DFT results

Calculations on a Lu-for-Gd substitution (LuGd) in Ca<sub>2</sub>GdO<sub>3</sub> [C2/m] (1 of 4 replaced) with HSE06 hybrid DFT yield a M<sub>tot</sub> per cell of 7.642 μB and a maximum site-projected spin moment of 7.079 μB.
With HLE16, we obtain for a neutral Mn vacancy (VMn) (site 1 of 2) in Mn<sub>3</sub>Rb<sub>2</sub>Se<sub>4</sub> [Ibam] (36-site supercell) (remark: not the ground state) a M<sub>tot</sub> per cell of 53 μB and a maximum site-projected spin moment of 4.554 μB.
With DFT-LDA, we obtain for a Mo-for-Ga substitution (MoGa) in NaCl-type GaN (1 of 27 replaced) (remark: doubtful: the run may have ended in a false, metastable or unconverged electronic or spin state) a M<sub>tot</sub> per cell of 0.000 μB and a maximum site-projected spin moment of 0.000 μB.
With HISS, we obtain for a Co-for-Ni substitution (CoNi) in GdNi<sub>2</sub>O<sub>4</sub> [I4<sub>1</sub>/a] (1 of 8 replaced) a M<sub>tot</sub> per cell of 33 μB and a maximum site-projected spin moment of 6.941 μB.
With r²SCAN+rVV10, we obtain for a Ga-for-Ge substitution (GaGe) in monoclinic GeMnO<sub>3</sub> (1 of 8 replaced) (remark: not the ground state) a M<sub>tot</sub> per cell of 39 μB and a maximum site-projected spin moment of 4.349 μB.
With r²SCAN+D3(BJ), we obtain for a neutral Sb vacancy (VSb) (3-fold site) in Br<sub>2</sub>O<sub>5</sub>Sb<sub>4</sub> [P2<sub>1</sub>/c] (44-site supercell) a M<sub>tot</sub> per cell of 1 μB and a maximum site-projected spin moment of 0.174 μB.
With r2SCAN meta-GGA, we obtain for a Ra-for-K substitution (RaK) (site 3 of 3) in K<sub>2</sub>O<sub>3</sub>S [P-3m1] (1 of 12 replaced) a M<sub>tot</sub> per cell of 1 μB and a maximum site-projected spin moment of 0.085 μB.
Calculations on an Al-for-Ge substitution (AlGe) in GeNaO<sub>5</sub>Sb [C2/c] (1 of 6 replaced) with DFT (PBEsol) yield a M<sub>tot</sub> per cell of 0.940 μB and a maximum site-projected spin moment of 0.111 μB.
Calculations on a neutral Na vacancy in NaNbS6 [Cc] (32-atom cell) with DFT (PBEsol) yield a M<sub>tot</sub> per cell of 1 μB and a maximum site-projected spin moment of 0.145 μB.
Calculations on neutral interstitial O (O<sub>i</sub>) in CaF<sub>6</sub>InV [P312] (27-site supercell) with PBEsol+U yield a M<sub>tot</sub> per cell of 4 μB and a maximum site-projected spin moment of 1.508 μB.
Calculations on Ir substituting for Si in epsilon-FeSi [P213] (25% Ir) with r²SCAN+rVV10 yield a M<sub>tot</sub> per cell of 8.923 μB and a maximum site-projected spin moment of 2.339 μB.
With DFT (PBEsol), we obtain for a Zn-for-In substitution (ZnIn) in a sheet of ordered In<sub>0.5</sub>Ga<sub>0.5</sub>Te (1 of 9 replaced) (remark: doubtful) a M<sub>tot</sub> per cell of 0.500 μB and a maximum site-projected spin moment of 0.044 μB.
Calculations on a neutral Sn vacancy in MgCu2SnSe4 [I-42m] (32-atom cell) with DFT (PBEsol) (remark: doubtful: the moment doesn't fit the electron count, so bands are partly filled on this k-mesh) yield a M<sub>tot</sub> per cell of 0.517 μB and a maximum site-projected spin moment of 0.028 μB.
Calculations on Bi substituting for Se in CdHgC4N4Se4 [P1] (1 in 8) with DFT-LDA yield a M<sub>tot</sub> per cell of 1 μB and a maximum site-projected spin moment of 0.876 μB.
With r²SCAN+D3(BJ), we obtain for a N-for-O substitution (NO) (site 4 of 6) in Ca<sub>2</sub>LaO<sub>6</sub>Ru [Pc] (1 of 24 replaced) (remark: not the ground state) a M<sub>tot</sub> per cell of 9 μB and a maximum site-projected spin moment of 1.786 μB.
Calculations on Mn substituting for Fe (4-fold site) in UFe2P2 [P4/nmm] (12.5% Mn) with DFT (PBEsol) yield a M<sub>tot</sub> per cell of 0.000 μB and a maximum site-projected spin moment of 0.000 μB.
With DFT-LDA, we obtain for a Pb-for-Ge substitution (PbGe) in CaGe<sub>2</sub>MnO<sub>7</sub> [C2] (1 of 6 replaced) a M<sub>tot</sub> per cell of 9 μB and a maximum site-projected spin moment of 2.614 μB.
Calculations on a neutral Zr vacancy (VZr) in Hf<sub>2</sub>Se<sub>10</sub>SnZr<sub>2</sub> [P-3m1] (45-site supercell) with rev-vdW-DF2 (remark: doubtful: the moment doesn't fit the electron count, so bands are partly filled on this k-mesh) yield a M<sub>tot</sub> per cell of 1.758 μB and a maximum site-projected spin moment of 0.174 μB.
Calculations on a Ni-for-Cu substitution (NiCu) (site 2 of 2) in kesterite Cu<sub>2</sub>GeS<sub>4</sub>Zn (25% Ni substitution) with PBE0 yield a M<sub>tot</sub> per cell of 1 μB and a maximum site-projected spin moment of 0.930 μB.
Calculations on a Pb-for-vanadium substitution (Pb<sub>V</sub>) in scheelite-type O<sub>4</sub>ScV [I4<sub>1</sub>/a] (1 of 4 replaced) with r2SCAN meta-GGA yield a M<sub>tot</sub> per cell of 1 μB and a maximum site-projected spin moment of 0.221 μB.
Calculations on a neutral Br vacancy (VBr) in Br<sub>6</sub>CdK<sub>4</sub> [R-3c] (44-site supercell) with DFT-LDA yield a M<sub>tot</sub> per cell of 1 μB and a maximum site-projected spin moment of 0.448 μB.
Calculations on a Sb-for-Hf substitution (SbHf) in ordered Hf<sub>0.5</sub>Zr<sub>0.5</sub>O<sub>2</sub> [I4<sub>1</sub>md] (1 of 4 replaced) with SCAN+rVV10 yield a M<sub>tot</sub> per cell of 1 μB and a maximum site-projected spin moment of 0.280 μB.
With PBEsol+SOC, we obtain for a neutral Zr-on-I antisite (ZrI) (site 2 of 2) in I<sub>6</sub>RuZr [P31m] (24-site supercell) (remark: doubtful: a missing or small moment may come from starting with too little spin, or none) a M<sub>tot</sub> per cell of 0.025 μB and a maximum site-projected spin moment of 0.034 μB.
With DD-r²SCANH, we obtain for a Cu-for-Mg substitution (CuMg) in AsBiK<sub>2</sub>Mg<sub>2</sub> [P4mm] (1 of 8 replaced) (remark: doubtful) a M<sub>tot</sub> per cell of 0.001 μB and a maximum site-projected spin moment of 0.001 μB.